When the band of the Si-O stretch of OH bonded to Si (the lower in wavenumber of 2 such; 2 modes per cell) at the reacting site after the step O-Ru(C5H5)(CO)2* + H2O → O-Ru(OH)(CO)2* + CpH (earlier: RuCpEt(CO)2 binds at O-H and loses Et as C2H6) on α-cristobalite SiO2(101) with a single-silanol density of 4.9 nm⁻² (1.6 nm² per periodic cell) is calculated with r2SCAN+rVV10 (remark: such values missed their lab check in r2SCAN+rVV10; the product may have lower forms), the harmonic wavenumber of the band's lowest mode is 920 cm-1 and the harmonic wavenumber of the band's highest mode is 927 cm-1.